{"compound": "manganese cluster (n = 4) on a bare RuO2(110) substrate", "method": "PBEsol", "remark": "the slab's magnetism may be an artefact; the same calculation in r2SCAN+rVV10 missed its lab check; reactions weren't searched for, so a lower one may exist", "energy of the configuration with broken surface bonds relative to the lowest-energy intact one [eV]": -1.21}
{"compound": "3-atom Mg cluster on bare C54-TiSi2(001)", "method": "r2SCAN+rVV10", "remark": "the thin slab distorts; the surface is metastable, as it has a lower form; this method missed its lab check; reactions weren't searched for, so a lower one may exist", "energy of the configuration with broken surface bonds relative to the lowest-energy intact one [eV]": -0.35}
{"compound": "Re cluster of 6 atoms on the hydroxylated α-Al2O3(0001) surface, with 15.3 bridging OH per nm²", "method": "r2SCAN+rVV10", "remark": "this method missed its lab check; reactions weren't searched for, so a lower one may exist", "energy of the configuration with broken surface bonds relative to the lowest-energy intact one [eV]": -2.09}
{"compound": "Ni_6 cluster on TiN(111) with NH at 100% of the next-layer N sites", "method": "r2SCAN+rVV10", "remark": "an idealized termination; this method missed its lab check; reactions weren't searched for, so a lower one may exist", "energy of the configuration with broken surface bonds relative to the lowest-energy intact one [eV]": -3.07}
{"compound": "6-atom Mn cluster on Ru(0001) covered by a full monolayer of H in fcc hollow sites", "method": "r2SCAN+rVV10", "remark": "this method missed its lab check; reactions weren't searched for, so a lower one may exist", "energy of the configuration with broken surface bonds relative to the lowest-energy intact one [eV]": -1.93}
{"compound": "cluster of 5 Pd atoms on W(110) precovered with 0.5 ML of O at threefold sites in a (2×1) pattern", "method": "r2SCAN+rVV10", "remark": "this method missed its lab check; reactions weren't searched for, so a lower one may exist", "energy of the configuration with broken surface bonds relative to the lowest-energy intact one [eV]": -2.81}
{"compound": "1T-PtSe2-monolayer-supported Mg4 cluster", "method": "r2SCAN+rVV10", "remark": "this method missed its lab check; reactions weren't searched for, so a lower one may exist", "energy of the configuration with broken surface bonds relative to the lowest-energy intact one [eV]": -4.15}